TiH(NH2) on N/Ti-terminated TiN(100)
functional: rev-vdW-DF2
intra-adsorbate N–H bond length: 1.02 Å

Ta(NH)Br2 adsorbed on the nitrogen-terminated (10-11) face of epsilon-phase TaN
functional: rev-vdW-DF2
intra-adsorbate N–H bond length: 1.03 Å